Q: What does DFT (PBEsol) give for a two-dimensional structure of HfSnS2Se2 [Cm, monoclinic] (1 layer) (remark: doubtful: it includes the strain energy of another functional's geometry)?
A: The ΔHf is -0.86 eV per atom.

Q: What does DFT (PBEsol) give for GaAl2(001) surface [C2/c, monoclinic] (9.2 Å film) (remark: doubtful)?
A: The density of electronic states g(E) within roughly 0.2 eV on either side of the Fermi level is 0.516 states/eV per atom.

Task: estimate the DFT (PBEsol) result for CsAuBr3 perovskite [I4/mmm].
Answer: volume per atom 32.7 Å³/atom

Q: What does DFT (PBEsol) give for a neutral O vacancy (site 3 of 7) in La2Ti2O7 [Cmc21] (44-atom cell, from the pure elements)?
A: The defect formation enthalpy ΔHf is 5.50 eV.